bare W(110) surface versus an amorphous Si3N4 surface with 4.3 NH2 per nm² and 4.3 NH per nm², initial uptake of Hf(NO3)4 after the inhibitor aniline (100 Pa; a full layer wherever it stays), precursor at 10 Pa; transition-state theory on r²SCAN+rVV10 (no better than guessing on published processes) (remark: this method missed its lab check on sticking probabilities; first steps on ideal surfaces, not a film's selectivity; one patch of a glass that a learned potential made; the slab has a lower form; this approach missed its lab check on selectivity; uptake on Si3N4 may be too high; uptake on W(110) is rough); log10 of the W(110)/Si3N4 uptake rate ratio at 150 °C 0.0; log10 of the W(110)/Si3N4 uptake rate ratio at 250 °C 0.7; log10 of the W(110)/Si3N4 uptake rate ratio at 350 °C 1.7